crystal & space group & functional & formation energy per atom [eV per atom] & expt. \\
\hline
tetragonal PtNi$_{2}$Fe$_{5}$ & I4/mmm & r²SCAN & -0.13 & - \\
monoclinic LiNaGe$_{2}$Br$_{6}$ & C2/c & r²SCAN+rVV10 & -1.01 & - \\
triclinic SnCu$_{2}$RbF$_{8}$ & P$\bar{1}$ & r²SCAN & -2.28 & - \\
orthorhombic MgSeO$_{3}$ & Pnma & r²SCAN & -1.75 & MgSeO3 (phase not stated): formation enthalpy = -899.75 kJ/mol (298 K) \\